magnesium copper oxide MgCuO2 (Cmme), gold at the copper position, 1 in every 8 substituted by r²SCAN => substitutional energy 2.5 eV
Fe3Ni5 intermetallic (Cmmm), ruthenium at the iron position (next to 4 Fe and 8 Ni), 1 in every 12 substituted by PBEsol => substitutional energy 0.6 eV
L12 TiPd3, niobium at the titanium position, 1 in every 8 substituted by r²SCAN => substitutional energy 1.4 eV
IrPd3Al4 intermetallic (R3), gallium at the aluminum position (next to 6 Al, 2 Ir and 5 Pd), 1 in every 16 substituted by PBEsol => substitutional energy 0.6 eV
alpha-arsenic telluride, tungsten at the arsenic position (6-fold site), 1 in every 12 substituted by optB86b-vdW (remark: doubtful: it includes the strain energy of another functional's geometry) => substitutional energy 1.4 eV
Li3H3N2 (Pm), O substituting for N (4-fold site), 1 in 8 by PBEsol => substitutional energy -0.5 eV
rocksalt tin selenide, iodine at the selenium position, 1 in every 16 substituted by r²SCAN (remark: doubtful: the cells may differ in a second way, such as a distortion that only some of them made, so their differences needn't come from the stated change) => substitutional energy 0.7 eV
Ge3N4 (I41/amd), Nb substituting for Ge (4-fold site), 1 in 12 by PBEsol => substitutional energy -0.4 eV
kesterite-type CZTSe, rhenium at the copper position (site 1 of 2), 1 in every 10 substituted by optB88-vdW (remark: doubtful: it includes the strain energy of another functional's geometry) => substitutional energy 2.8 eV
In5AlN5As (P3m1), germanium at the aluminum position, 1 in every 4 substituted by PBEsol => substitutional energy 2.9 eV
Pt3S2Se2Te2 (P3m1), As substituting for S (site 2 of 2), 1 in 8 by r²SCAN+SOC (remark: doubtful: it includes the strain energy of another functional's geometry) => substitutional energy -0.1 eV
Sb6S2Te7 (C2/m), iodine at the tellurium position (site 2 of 4), 1 in every 21 substituted by BEEF-vdW (remark: doubtful: it includes the strain energy of another functional's geometry) => substitutional energy -0.3 eV
CsLiTlBi (R3m), Ge substituting for Bi, 1 in 8 by r²SCAN+rVV10+SOC (remark: doubtful: it includes the strain energy of another functional's geometry) => substitutional energy 1.1 eV
BaP2O4H4 (Ccce), chlorine at the oxygen position, 1 in every 16 substituted by r²SCAN+D4 (remark: doubtful: it includes the strain energy of another functional's geometry) => substitutional energy 3.6 eV
L12 ScGa3, tin at the gallium position, 1 in every 24 substituted by vdW-DF2 (remark: doubtful: it includes the strain energy of another functional's geometry) => substitutional energy 0.5 eV
scandium silicide Sc5Si3 (P6_3/mcm), tantalum at the scandium position (8-fold site), 1 in every 30 substituted by HSE06 => substitutional energy 0.7 eV